Simulation summary

GW (G0W0@PBE) predicts that rock-salt MgS [Fm-3m] (+0.75% biaxial strain in the (111) plane) has a theoretical band gap of 4.18 eV.
GGA-PBEsol gives ScInN2 [P4/mmm, no. 123] (P = 3 GPa) a volume of 11.9 Å³/atom.
GGA-PBE predicts that SrCaC2O6 [Pmc21, no. 26] ((001) biaxial strain, ε∥ = +2.25%, ε⊥ = 0) (remark: doubtful) has a hole mass (harmonic mean over directions) of 4.254 m_e.
SevenNet-0+D3(BJ) (machine-learned potential) predicts that Cu2InAlO4 [C2/m, no. 12] has a volume of 12.0 Å³/atom.
rev-vdW-DF2 gives PbGeO2 [P4mm] a density of 7.841 g/cm³, a mean distance to the nearest neighbour of 2.150 Å, a lattice constant a of 3.782 Å, a lattice constant c of 4.616 Å and a mean distance from the Pb site to its 4 nearest neighbours of 2.348 Å.
GFN1-xTB (tight binding) gives Mo2SSe3 [P-3m1, no. 164] (remark: doubtful: it relaxed to a cell whose proportions differ from the given one's by over 8%) a lowest optical phonon at the zone centre (negative if imaginary) of 12.84 cm⁻¹.
LDA gives YAlO3 (yttrium orthoaluminate) [R3m, no. 160] a theoretical band gap of 1.90 eV.
PET-MAD-S 1.6 (machine-learned potential) gives a nanosheet of NbSeTe a mean in-plane Young's modulus of the sheet of 34.47 N/m.
GGA-PBE gives FePtNi3 [I4mm, no. 107] a volume of 12.2 Å³/atom.
LDA gives Y3In5N8 [Cmm2, no. 35] ((001)-plane biaxial strain: +1.2%) a lattice constant a of 6.726 Å, a lattice constant b of 9.572 Å, a lattice constant c of 6.497 Å, a density of 7.565 g/cm³, a mean distance to the nearest neighbour of 2.313 Å and a shortest distance from N to its first shell of neighbours of 2.257 Å.
GGA-PBE gives HfZr4N5 [R-3m] (-1% biaxial strain in the (0001) plane) a density of states within about 0.2 eV of the Fermi level of 0.345 states/eV per atom, an energy relative to the unstrained cell of 3.466 meV/atom and a mean in-plane stress, positive in tension of -4.559 GPa.
GGA-PBEsol predicts that K4SnS4 [P-43m, no. 215] has a Poisson's ratio (Hill average) of 0.293, a longitudinal speed of sound in a polycrystal of 3.543 km/s, a transverse speed of sound in a polycrystal of 1.918 km/s and an elastic Debye temperature of 205.5 K.